compound & case & functional & energy of formation [eV] \\
\hline
MoW$_2$S$_6$ & neutral missing Mo atom in a sheet, 36-atom cell, from the pure elements & MACE-MPA-0 (machine-learned potential) & 4.34 \\